Computed values

| formula | space group | case | method | lowest zone-center optical phonon frequency (negative if imaginary) [cm-1] |
|---|---|---|---|---|
| tetragonal W2VZr | P4/mmm, No. 123 | at the lattice parameters of NbVW2 | SevenNet-l3i5 (machine-learned potential) | 109.6 |